{"formula": "Ge2CoZnS4", "sg": "#123", "xc": "PET-OMat-S (machine-learned potential)", "wavenumber of the lowest-lying optical phonon at the Brillouin zone centre (negative if imaginary) [1/cm]": -199.8}
{"formula": "AlBNP", "sg": "#187", "case": "(0001) biaxial strain, ε = +0.75%", "xc": "PBE+D3(BJ)", "wavenumber of the lowest-lying optical phonon at the Brillouin zone centre (negative if imaginary) [1/cm]": 51.97}
{"formula": "Sb2RuFeO6", "sg": "#146", "xc": "PET-OMat-S (machine-learned potential)", "wavenumber of the lowest-lying optical phonon at the Brillouin zone centre (negative if imaginary) [1/cm]": 79.33}
{"formula": "SnGeSe2", "case": "two-dimensional (2D) nanosheet, uniaxially strained in-plane by +0.8%, normal to a shortest lattice vector", "xc": "CHGNet 0.3.0 (machine-learned potential)", "wavenumber of the lowest-lying optical phonon at the Brillouin zone centre (negative if imaginary) [1/cm]": 21.82}
{"formula": "FeScO3", "sg": "#99", "xc": "MACE-MPA-0 (machine-learned potential)", "remark": "not the ground state", "wavenumber of the lowest-lying optical phonon at the Brillouin zone centre (negative if imaginary) [1/cm]": -112.7}
{"formula": "MoReS2Se2", "sg": "P-6m2", "xc": "PBE+D3(BJ)", "wavenumber of the lowest-lying optical phonon at the Brillouin zone centre (negative if imaginary) [1/cm]": 32.06}
{"formula": "Ga2AsSb", "sg": "#115", "case": "fixed In2AsSb cell", "xc": "DFT (PBEsol)", "wavenumber of the lowest-lying optical phonon at the Brillouin zone centre (negative if imaginary) [1/cm]": 68.78}
{"formula": "InBPSb", "sg": "#25", "xc": "DFT (PBEsol)", "wavenumber of the lowest-lying optical phonon at the Brillouin zone centre (negative if imaginary) [1/cm]": 54.76}